Al4Se3S (space group P3m1) by PBE+D3(BJ) (remark: doubtful) → length of lattice vector c 16.12 Å
Ti2ZrSr3O9 (space group P-3m1), +0.75% (11-20) biaxial strain by DFT (PBEsol) → V/N 12.7 Å³/atom
1T-HfSe2 (space group P-3m1) by PBE+D3(BJ) → elastic stiffness coefficient c33 46.46 GPa, elastic stiffness coefficient c44 14.43 GPa, ν (Hill average) 0.204
Sn6Fe3Mo3Zr (space group Cmm2) by AM05 → magnetization M 0.58 μB per atom
L21 AlFe2V by DFT (r2SCAN) (remark: doubtful: it includes the strain energy of another functional's geometry) → formation enthalpy -0.28 eV atom⁻¹
LaAgO2 (space group R-3m) by HSE06@PBE → calculated band gap 3.14 eV
Ti2ZrHfN4 (space group Pmmm) by DFT (LDA) → formation enthalpy -2.35 eV atom⁻¹
RhCoAl2 (space group P4/mmm) by SevenNet-l3i5 (machine-learned potential) → V/N 12.7 Å³/atom